| Formula | Space group | System | Functional | Remark | Work function Φ [eV] |
|---|---|---|---|---|---|
| ordered Sn<sub>0.5</sub>Ge<sub>0.5</sub> | Fmmm | (100) surface, 11.0 Å film | MS2 | - | 4.25 |
| Fe<sub>2</sub>BaPAs | I4mm | (100) surface, 3.8 Å film | DFT-PBEsol | doubtful | 4.33 |
| AlB<sub>2</sub> | P6/mmm | (10-11) surface, 12.2 Å film | WC | - | 4.53 |
| BiSbTe<sub>3</sub> | - | As substitutional on Te (next to 2 Bi and 4 Sb) in a sheet, 16.7% As | PBE+D3 | - | 5.10 |